LiInF4 (lithium indium fluoride) (R-3m, no. 166), under 2.5 GPa by LAK → computed smallest direct gap 4.989 eV
Pt4Pd2GeSi2 (Immm), -1.5% uniaxial strain along [010] by DFT (PBE) → volume 16.2 Å³ per atom